First-principles data

We ran RPBE on a vacancy on the Si sublattice at the Pd-terminated (11-20) surface of Fe2P-type Pd2Si (lowest-energy termination, no surface reconstruction) (remark: not checked against measurements; its lowest form is Pd vacancy plus Pd on Si's site; this ideal face wouldn't be stable in equilibrium; the crystal distorts easily, so it may depend on the cell) and found that its effective formation energy (stoichiometric bulk reference, 300 °C) is 0.82 eV.
We ran DFT-PBEsol on the Si vacancy on Ru/Si-terminated Pnma Ru2Si(100) (lowest-energy termination, no surface reconstruction) (remark: not checked against measurements; its lowest form is Ru vacancy plus Ru on Si's site; a lower form of the defect may exist; may depend on the cell's size; this ideal face wouldn't be stable in equilibrium) and found that its effective formation energy (stoichiometric bulk reference, 300 °C) is 1.34 eV.
When the Ni adatom on Ni/Si-terminated δ-Ni2Si(101) (lowest-energy termination, no surface reconstruction) is calculated with RPBE (remark: not checked against measurements; uses lower magnetic states in which it wasn't relaxed), the effective formation energy (stoichiometric bulk reference, 300 °C) is 0.49 eV.